First-principles data

Calculations on one impact of a neutral 25 eV Ne atom on bare α-quartz SiO2(0001) with a siloxane-bridged termination (incident along the normal, aimed at a point 0.1 Å from the highest Si atom, on a line that passes 1.57 Å from O at the top and 1.51 Å from O 0.1 Å below the top, slab at 0 K, at the moment of the greatest force on the projectile) with r²SCAN molecular dynamics (remark: one trajectory, not a mean) yield a projectile force F_proj of 54.7 eV/Å, a projectile distance to the closest silicon atom of 1.18 Å, a projectile depth below the topmost host atom (negative if above) of -0.44 Å and a kinetic energy carried by the projectile of 1.91 eV.